HSE06-D3(BJ)//r2SCAN+rVV10 predicts that the reaction O-H* + Mo(cht)(CO)3 → O-Mo(CO)3(cht·H)* (Mo(cht)(CO)3 = tricarbonyl(cycloheptatriene)molybdenum) at a full inhibitor layer of (dimethylamino)trimethylsilane (bound by SiMe3(NMe2) + H* → SiC3H9* + C2H7N; 2.8 per nm²) on a-SiO2 with a surface OH coverage of 4.1 per nm² (lateral cell area: 1.45 nm²) (remark: not checked against measurements; from a constrained structure, not a true saddle; one patch of a glass that a learned potential made; the slab has a lower form; the true top may be higher) has a transition-state energy (relative to the separated reactants) of 1.88 eV, an activation barrier (from the adsorbed state) of 2.54 eV and a shift of the transition-state energy by the inhibitor (inhibited less uninhibited surface, each at its best site) of 1.91 eV.
DD-RSH-CAM predicts that Na_i in tetragonal lead titanium oxide has a distance from the Na atom to its nearest neighbour, O (charge +1) of 2.20 Å.
r2SCAN meta-GGA predicts that Cl on O's site in amorphous In-Ga-Zn oxide (In:Ga:Zn = 2:1:2) (at an O site originally bonded to Ga at 1.94 Å, Zn at 1.98 Å, Zn at 1.99 Å, In at 2.22 Å, Fermi level at the conduction band minimum, against ½Cl2 and ½O2) (remark: a learned potential made the glass; not checked against measurements; one site in one model) has a formation energy (charge +1) of 1.73 eV.
RPBE//rev-vdW-DF2 gives CCHCHCC on Al/Co-terminated CoAl(110) (remark: the same calculation in rev-vdW-DF2 missed its lab check) a formation energy (against CH4(g) and H2(g)) of 7.22 eV.
HSE06 hybrid DFT gives N_O in cubic yttrium(III) oxide [Ia-3, cubic] (charge 0, spin 1/2, about C1 symmetry, nucleus: Y with 5 O at 2.24 to 2.35 Å and 1 N at 2.32 Å, 2.32 Å from the atom with the most spin) (remark: the isotropic part lacks core polarization) an isotropic ⁸⁹Y hyperfine coupling a of 6.58 MHz and an axial ⁸⁹Y hyperfine coupling b (A∥ = a + 2b) of -0.40 MHz.
GGA-PBEsol gives a 5-atom Au cluster on monolayer WS2 (unreacted with the surface) (remark: the same calculation in r2SCAN+rVV10 missed its lab check; the program warned about an electronic state; the flat form isn't level) an energy of the heaped or upright form less the flat-lying form of -0.36 eV.
HISS predicts that V_O in a-InGaZnO4 (cooling rate 270 K/ps) (EF = E_CBM, μ = ½E(O2)) (remark: a learned potential made the glass; not checked against measurements) has a standard deviation over samples of the lowest formation energy plus long-range migration barrier (charge +2) of 0.23 eV.
r2SCAN-D4//ωB97X-D3(BJ) predicts that the gas-phase ion-pair formation e⁻ + ZnMe(OtBu) → Zn(OtBu)⁺ + CH3⁻ + e⁻ (remark: not checked against measurements) has a thermochemical threshold energy at 0 K of 11.15 eV.
r2SCAN on r2SCAN+rVV10 geometries gives an O atom (bonded to C, and to Al of the surface; accepting an H bond from O) of intact adsorbed acetylacetone (enol) on bare α-Al2O3(0001) (coverage 0.73 per nm²) (remark: at best metastable, as a reacted form is lower; less sure, as electrons probably drifted into a level that the hole pulls down) a Bader charge of O (with the core hole, counting its charge) of -0.78 e and an adsorbate's gain of Bader electrons with the core hole (which overstates the charge transfer) of 0.23.
HSE06 on HSE06+D3(BJ) geometries predicts that an O atom (bonded to 3 Hf at 2.03 to 2.26 Å; 4.9 Å into the amorphous HfO2 from the interface) in a stack of monolayer WSe2 capped with amorphous HfO2 (remark: one small model of the interface) has an intrinsic-atomic-orbital (IAO) charge of O (ground state) of -0.78 e.
ωB97M-V//ωB97X-D3(BJ) gives the gas-phase dissociative ionization e⁻ + HfCp2Me → HfCpMe⁺ + Cp + 2 e⁻ (remark: not checked against measurements) a thermochemical threshold energy at 0 K of 10.77 eV.
HSE06 hybrid DFT predicts that Li_In in bixbyite indium sesquioxide [Ia-3, cubic] (charge -1, spin 1/2, on the In site with 6 O at a mean 2.19 Å, about C1 symmetry, nucleus: In with 6 O at 2.13 to 2.26 Å, 2.26 Å from the atom with the most spin) (remark: this charge is never the stable one; the isotropic part lacks core polarization) has an isotropic ¹¹⁵In hyperfine coupling a of -67.6 MHz and an axial ¹¹⁵In hyperfine coupling b (A∥ = a + 2b) of -2.40 MHz.
r2SCAN + T-matrix and Boltzmann transport gives a vanadium dopant on an Al site in wurtzite aluminium nitride [P63mc, hexagonal] (q = +2, w/o free-carrier scattering, directional avg.) (remark: this method missed its lab check on dopants that give free carriers; the defect's scattering is probably a little low) a threshold defect concentration (lowering the lattice thermal conductivity at 300 K by 10%) of 1.4e+19 cm⁻³ and a threshold defect concentration (lowering the lattice thermal conductivity at 300 K by 50%) of 1.9e+20 cm⁻³.
rev-vdW-DF2 gives the reaction CH2CHCHC* → CHCHCHC* + H* on Ir(211) (remark: this method missed its lab check) an activation barrier from the adsorbed reactant of 0.46 eV.
PBEsol (partly with r2SCAN force constants) + T-matrix and Boltzmann transport predicts that Ga_C in 4H-carborundum [P63mc, hexagonal] (polytype 4H, C h-site, defect charge +1, spin 2S = 2, no carrier-phonon scattering, N_def = 1×10²⁰ cm⁻³, orientational average) (remark: the same calculation in r2SCAN missed its lab check on dopants that give free carriers; the defect's scattering is probably a little low; leaves out scattering by the defect's spin or reorientation; from a small supercell, whose images affect the defect strongly; sensitive to a small gap between the defect's levels) has a lattice thermal conductivity at 300 K (free paths limited by boundaries to 20 nm) of 21.2 W/(m K), a lattice thermal conductivity at 300 K (free paths limited by boundaries to 100 nm) of 39.1 W/(m K) and a lattice thermal conductivity at 300 K (free paths limited by boundaries to 1000 nm) of 59.6 W/(m K).
scalar-relativistic Hartree-Fock gives a free pair of neutral scandium and tin atoms (head-on approach along the lowest potential curve found, at the stated c.m. energy) (remark: not checked against measurements) a distance of closest approach (at 1000 eV) of 0.606 Å and a distance of closest approach (at 3000 eV) of 0.4159 Å.